Computed values

LaZrF7 (P21)
functional: DFT (r2SCAN)
electron effective mass along b: 3.7 m_e
effective mass of electrons along the crystallographic a axis: 5.2 m_e
electron effective mass perpendicular to the ab plane: 43 m_e